formula; system; functional; instantaneous restoring force experienced by the CuI moiety at time 187.26 fs [eV/Å]; instantaneous restoring force experienced by the CuI moiety at time 229.11 fs [eV/Å]; instantaneous restoring force experienced by the CuI moiety at time 264.98 fs [eV/Å]; instantaneous restoring force experienced by the CuI moiety at time 312.81 fs [eV/Å]; instantaneous restoring force experienced by the CuI moiety at time 366.62 fs [eV/Å]; instantaneous restoring force experienced by the CuI moiety at time 438.37 fs [eV/Å]
initially bare Cu(111), then modified (added I: 6.1 per nm²); recoil ejection of CuI from the surface, kick along the outward normal to the group CuI as a whole with ligands that it shared with its neighbours, which has 9 Cu-Cu and 2 I-Cu bonds to the surface and whose Cu lies 2.22 Å below the highest atom, 0.66 nm² cell at 0 K, one trajectory after a recoil of 5.973 eV; r²SCAN molecular dynamics; 0.57; 0.49; 0.58; 0.78; 0.81; 0.57